Computed values

Calculations on P(C)–Ti(Si) in 4H-carborundum (on the quasi-cubic site of C and the quasi-cubic site of Si, net spin 0 μB at charge +1 and 1 μB at charge 0) with HSE06 hybrid DFT (remark: such energies were too low in their lab check) yield a vertical PL energy, conduction band electron captured by the defect at q = +1 of 0.42 eV, a vertical photoionisation energy for electron release from charge state 0 of 1.18 eV, a classical (Franck-Condon) emission energy for radiative hole capture at charge 0 of 1.96 eV and an E_opt (vertical), hole photoionization to the valence band from charge +1 of 2.72 eV.